DFT-HSE06 run on Ti6TaSiC4 (P-6m2), Nb substituting for Ta, 1 in 4 finished: substitution energy = 0.02 eV
DFT (LDA) run on In3Se4 (R-3m), Al substituting for In (3-fold site), 1 in 12 (remark: doubtful: it includes the strain energy of another functional's geometry) finished: substitution energy = -0.56 eV
r2SCAN+D4+SOC run on silver indium ditelluride (I4̄2d), bromine incorporated on the tellurium sublattice (Br_Te), 1 out of 16 (remark: doubtful: it includes the strain energy of another functional's geometry) finished: substitution energy = 0.34 eV
DFT-PBEsol run on SrTa4O11 (P6322), P substituting for O (site 2 of 3), 1 in 22 finished: substitution energy = 6.68 eV
DFT-PBEsol run on Ca₂Ir₂GaSi (P4mm), yttrium incorporated on the calcium sublattice (Y_Ca) (8-fold site), 1 out of 8 finished: substitution energy = -0.39 eV
optB88-vdW run on AgGa₂Se₄ (P4̄2m), copper incorporated on the silver sublattice (Cu_Ag), 1 out of 4 (remark: doubtful: it includes the strain energy of another functional's geometry) finished: substitution energy = -0.30 eV
DFT-PBEsol run on Si₅C (P2/m), arsenic incorporated on the carbon sublattice (As_C), 1 out of 4 finished: substitution energy = -1.16 eV
DFT-r2SCAN run on Hf₂Ta₄C₅ (C2/m), silicon incorporated on the carbon sublattice (Si_C) (next to 6 Hf), 1 out of 15 finished: substitution energy = 1.73 eV
r2SCAN+rVV10 run on Sc₂MnRh₅B₂ (P4/mbm), chromium incorporated on the manganese sublattice (Cr_Mn), 1 out of 4 (remark: not the ground state) finished: substitution energy = 1.06 eV
DFT-PBEsol run on MgLa₂Pd₃As₄ (P4̄m2), calcium incorporated on the magnesium sublattice (Ca_Mg), 1 out of 4 finished: substitution energy = -0.26 eV
SevenNet-0 (machine-learned potential) run on Ir₃Sn₇ (Im3̄m), nickel incorporated on the iridium sublattice (Ni_Ir), 1 out of 12 finished: substitution energy = 0.32 eV
DFT-HSE06 run on PtGaSi (F4̄3m), lead incorporated on the silicon sublattice (Pb_Si), 1 out of 8 finished: substitution energy = 1.15 eV